Calculations on Mg9V10O24 (space group P-1) with r2SCAN+U with the gap of HSE06, with independent particles yield an optical constant k of the film at 365 nm of 0.40 and a n (film, λ = 365 nm) of 2.11.
With Boltzmann equation in r2SCAN, we obtain for Y₃In₅O₁₂ (space group No. 230) an average frequency-normalised phonon linewidth at 300 K (Boltzmann transport, r2SCAN) of 4.90 %.